First-principles data

HSE06 run on 2H-WSe2 (P63/mmc), C on W's site (remark: a charge may not be stable) finished: (1+/0) defect level above the top of the valence band = 0.03 eV, (1+/0) defect level below the bottom of the conduction band = 1.48 eV, (1-/2-) defect level above the top of the valence band = 1.22 eV, (1-/2-) defect level below the bottom of the conduction band = 0.29 eV
HSE06 run on t-tellurium, substitutional N (remark: an unsure finite-size correction; spin-orbit coupling matters here, and is left out; may be too deep; this method missed its lab check) finished: (0/1-) defect level above the top of the valence band = 0.10 eV, (0/1-) defect level below the bottom of the conduction band = 0.62 eV
HSE06 run on cubic aluminum arsenide, Al-site Ge (remark: this method missed its lab check) finished: (1+/0) defect level above the top of the valence band = 1.85 eV, (1+/0) defect level below the bottom of the conduction band = 0.24 eV
DD-RSH-CAM run on beta-gallium(III) oxide, C interstitial (remark: a lower state may be missing; the host's gap may be too wide; this method missed its lab check) finished: (4+/2+) defect level above the top of the valence band = 3.31 eV, (4+/2+) defect level below the bottom of the conduction band = 2.44 eV, (2+/0) defect level above the top of the valence band = 4.58 eV, (2+/0) defect level below the bottom of the conduction band = 1.17 eV